DFT results

crystal; space group; theory; result
orthorhombic Mg2PN3; Cmc2_1; GAM; formation energy -0.61 eV/atom
tetragonal SrIr2Si2; I4/mmm; DFT (r2SCAN); calculated band gap 0.00 eV